Computed values

wurtzite GaN (P63mc), Mg on Ga's site next to interstitial Be, charge +1, Cs symmetry by r2SCAN → average Be–N bond length over 3 bonds to the defect Be 1.678 angstrom, net spin magnetic moment 0 Bohr magnetons